Simulation summary

amorphous InGaZnO4 (cooled at 3 K/ps), Ga atom (neighbours O at 1.83, 1.84 and 1.88 Å; nearest metal Zn at 2.97 Å; 1.6 Å from the defect) with the most spin in its sphere at an O vacancy (charge +1; the missing O was bonded to 2 Ga and 1 Zn; nearest metals Ga at 1.6 Å, Zn at 1.7 Å, Ga at 2.1 Å, Zn at 3.6 Å and Zn at 3.6 Å) by LAK on r2SCAN geometries (remark: a learned potential made the glass; this form is never the stable one in HSE06) -> net s spin on the atom (in its PAW sphere) 0.077 electrons, net p spin on the atom (in its PAW sphere) 0.100 electrons, net d spin on the atom (in its PAW sphere) 0.008 electrons
amorphous SiO2 with 4.1 OH/nm², reaction [C2H3O2]* + HfCp2Cl2 → Cl* + [C2H3O2]Hf(C5H5)2Cl (HfCp2Cl2 = dichlorobis(cyclopentadienyl)hafnium) at a full inhibitor layer of acetic acid (bound by AcOH + OH* → C2H3O2* + H2O; 3.4 per nm²), less one molecule per cell,, 1.45 nm² cell, gas at 10 Pa by transition-state theory on optB88-vdW//r2SCAN+rVV10 (remark: not checked against measurements; one patch of a glass that a learned potential made; the slab has a lower form; with estimated vibrations) -> log10 of the rate constant of the reaction from the adsorbed state in s⁻¹ (250 °C) -10.7